Calculated properties

[r²SCAN on HSE06 geometries] wurtzite AlN, complex formed by a Zr substitutional on Al and an O substitutional on N, net charge -1, electron spin 1/2, roughly Cs local symmetry: total spin-up minus spin-down population of the Al atoms = 0.26 electrons, total spin-up minus spin-down population of the N atoms = 0.25 electrons, total spin-up minus spin-down population of the O atoms = 0.01 electrons, total spin-up minus spin-down population of the Zr atoms = 0.49 electrons
[PBEsol on HSE06 geometries] sapphire (Al2O3), complex formed by a N substitutional on O and a Mg substitutional on Al, q = +1, S = 1/2, approximately C1 symmetry: total spin-up minus spin-down population of the Al atoms = 0.02 electrons, total spin-up minus spin-down population of the Mg atoms = 0.01 electrons, total spin-up minus spin-down population of the N atoms = 0.65 electrons, total spin-up minus spin-down population of the O atoms = 0.32 electrons